With rev-vdW-DF2//r2SCAN+rVV10, we obtain for the reaction O-H* + Mg(EtCp)2 → O-Mg(EtCp)* + EtCpH (first ligand exchange) on α-cristobalite SiO₂(101) at a hydroxyl coverage of 4.9 nm⁻² (one OH per silanol Si) (1.63 nm² cell) (remark: r2SCAN+rVV10 missed its lab check on barriers) a barrier height ΔE‡ referenced to the adsorbed reactant state of 0.20 eV, a transition-state energy relative to the separated reactants of -0.58 eV and an E(TS) − E(adsorbed products) of 0.77 eV.